Calculated properties

## double perovskite Ba2ZnMoO6
GGA-PBEsol results
computed energy band gap: 2.20 eV